DFT results

| formula | space group | system | method | remark | work function [eV] | observed |
|---|---|---|---|---|---|---|
| ordered Ba0.5Sr0.5ZnSi0.5Sn0.5 | P3m1 | (11-20)-oriented surface, 6.7-Å-thick slab | DFT (PBEsol) | - | 3.55 | - |
| CuGaAl | P4/nmm | (100)-oriented surface, 10.2-Å-thick slab | DFT (r2SCAN) | doubtful | 4.57 | - |
| In3Te | Pnma | (001)-oriented surface, 9.7-Å-thick slab | BEEF-vdW | - | 4.06 | - |
| TaRu3Co2Al4 | Amm2 | (010)-oriented surface, 8.4-Å-thick slab | DFT (r2SCAN) | doubtful | 4.71 | - |
| AuBi | - | (001) slab, roughly 12 Å in thickness, outermost Au sites occupied by Ag | SG4 | - | 4.24 | - |
| Mg2Eu | - | (10-10) slab, ~11 Å thick | hybrid DFT (HSE06) | - | 2.96 | - |
| GdPt2Si2 | P4/nmm | (100)-oriented surface, 6.3-Å-thick slab | DFT (r2SCAN) | - | 4.36 | - |
| ZrIrAs | P-6m2 | (11-20)-oriented surface, 4.3-Å-thick slab | DFT (PBEsol) | - | 4.44 | - |
| CaPd4P2 | P42/mnm | (001)-oriented surface, 3.7-Å-thick slab | rev-vdW-DF2 | - | 4.16 | - |
| Ti2NbC | - | (100) slab, approximately 10 Å thick, indexed in the unit cell of the ordered structure | hybrid DFT (HSE06) | - | 4.09 | - |
| Ti4Fe | I4/m | (101)-oriented surface, 11.0-Å-thick slab | hybrid DFT (HSE06) | - | 3.22 | - |
| V3PN | Cmcm | (110) surface, 11.7 Å film | vdW-DF3-opt1 | - | 4.13 | - |
| Sn3S4Se2 | - | neutral Se vacancy (V_Se) in a sheet, 36 atoms per supercell | MS-PBEl | doubtful | 4.72 | - |
| ZrNCl (zirconium nitride chloride) | - | O substitutional on N (O_N) in a sheet, 1 of 8 replaced | MS1 | doubtful | 3.98 | - |
| Pt2Cu | R-3m | (10-11)-oriented surface, 11.6-Å-thick slab | BEEF-vdW | - | 5.69 | - |
| KIrS2 | R3m | (11-20) surface, 5.5 Å film | hybrid DFT (HSE06) | doubtful: the run may have ended in a false, metastable or unconverged electronic or spin state | 3.69 | - |
| Mo2Ru3Ni | P3m1 | (11-20)-oriented surface, 5.4-Å-thick slab | r²SCAN+rVV10 | - | 4.44 | - |
| SrMg2Zn2In2 | R-3m | (11-20) surface, 4.6 Å film | r²SCAN+D3(BJ)+SOC | - | 3.71 | - |
| Ni3Sn | I4/mmm | (100)-oriented surface, 3.8-Å-thick slab | DFT (LDA) | - | 4.77 | - |
| Ti5TaCo6 | - | (010) slab, approximately 12 Å thick, {110} in cubic notation | MS-B86bl | doubtful | 4.02 | - |
| PdNiCu4 | P4/mmm | (110) surface, 9.4 Å film | BEEF-vdW | - | 4.98 | - |
| CrB2 (chromium diboride) | R-3m | (11-20)-oriented surface, 4.3-Å-thick slab | DFT (r2SCAN) | doubtful: the cells may be in different spin or electronic states, so their differences needn't come from the stated change | 5.18 | CrB2 (P6/mmm): work function 3.2 eV (298 K) |
| Y2HfGa2 | - | (100) slab, thickness t ≈ 14 Å (ordered-cell indices), In substitution at the outermost Ga sites | DFT (r2SCAN) | - | 3.59 | - |
| PdIn | P213 | (001)-oriented surface, 5.2-Å-thick slab | TM | - | 4.44 | - |